ordered CsLiCdTe0.5Se1.5 (#5)
functional: HSE06
volume per atom: 30.5 Å3/atom

B4P3Sb (#156), +0.5% uniaxial strain along [1-100]
functional: BEEF-vdW
strain energy per atom: 0.310 meV atom⁻¹
stress along the uniaxial loading direction (positive for tension): 1.580 GPa

NiV4 (#12), -1.5% biaxial strain in the (001) plane
functional: PET-OMat-S (machine-learned potential)
volume per atom: 12.7 Å3/atom

PdY (#63), +1.2% uniaxial strain along [010]
functional: MEAM (force field)
remark: without LO-TO splitting
highest phonon wavenumber at q = 0 (without LO–TO splitting): 195 cm-1

ZnS (zinc sulphide) (#156), -1% biaxial strain in the (11-20) plane
functional: LDA
calculated Eg (direct): 1.931 eV
lab value: unstrained ZnS (zincblende, F-43m): band gap 3.54 eV (300 K, direct)

BaFS (#12)
functional: HSE06
remark: without LO-TO splitting
highest phonon wavenumber at q = 0 (without LO–TO splitting): 513 cm-1

Sb2Se5Sn (#1), -1.6% biaxial strain in the (001) plane
functional: r²SCAN+D3(BJ)
strain energy per atom: 1.085 meV atom⁻¹
mean biaxial stress (tension positive): -0.337 GPa

Cd2SnS3 (P-3m1)
functional: GGA-PBEsol
compression modulus: 75 GPa

AgBaMg2Zn (#107)
functional: GGA-PBEsol
volume per atom: 25.4 Å3/atom

BeTe2Zn (#160)
functional: r²SCAN
calculated band gap: 2.20 eV

PtRh3 (#65)
functional: r²SCAN
theoretical density: 14.77 g/cm^3
mean distance to the closest neighbouring atom: 2.715 Å
lattice parameter a: 5.429 Å
b-axis length: 7.679 Å
lattice parameter c: 2.718 Å
average of the 12 shortest interatomic distances from the Rh site: 2.716 Å

CsS2Sc (#194), -4.5% uniaxial strain along [1-100], other dimensions held
functional: TPSS
calculated band gap: 1.52 eV

ordered MgSe0.2Te0.8 (#119), on the lattice of Mg5STe4
functional: HSE06
calculated Eg (direct): 3.196 eV

AgCd5 (#187), on the lattice of Au5Ag
functional: r²SCAN
remark: doubtful
electronic density of states near the Fermi level (within about 0.2 eV): 0.235 states/eV per atom

Zr3Ti3C4 (C2), on the lattice of Zr3Mo3C4
functional: GGA-PBEsol
room-temperature resistivity: 65.2 μΩ-cm

AsIMg2 (#160)
functional: MACE-MPA-0 (machine-learned potential)
softest optical mode frequency at q = 0 (negative if unstable): 54.99 cm-1

ordered Cs1.5K0.5LiP (#6), +3.38% shear strain between [001] and [010]
functional: r²SCAN+D4
static k value: 14.2

TiV2S4Se2 (P-3m1), on the lattice of TiSn2S4Se2
functional: PBEsol+DMFT
largest persistent d-electron local moment in the paramagnet: 1.276 Bohr magnetons
largest instantaneous d-shell moment m_inst: 2.065 Bohr magnetons
mass enhancement m*/m: 2.292

IrSi (iridium monosilicide) (#129)
functional: SCAN
remark: doubtful: it includes the strain energy of another functional's geometry
formation energy: -0.50 eV/atom
lab value: IrSi (Pnma): formation enthalpy -134 kJ/mol, or -0.694 eV/atom (298 K)

Fe5Hf (#65)
functional: revTPSS
remark: doubtful: it includes the strain energy of another functional's geometry
formation energy: -0.02 eV/atom

Fe5Ga (#65)
functional: r²SCAN+rVV10
total magnetic moment per atom: 2.19 μB/atom

InAl4N2P3 (R3m), +2% biaxial strain in the (10-10) plane
functional: r²SCAN
softest optical mode frequency at q = 0 (negative if unstable): 62.00 cm-1

LiInS2 (R-3m)
functional: GGA-PBEsol
remark: doubtful
hole eff. mass (directional harmonic avg.): 0.694 m0

AuSn (#139)
functional: r²SCAN
electronic density of states near the Fermi level (within about 0.4 eV): 0.439 states/eV per atom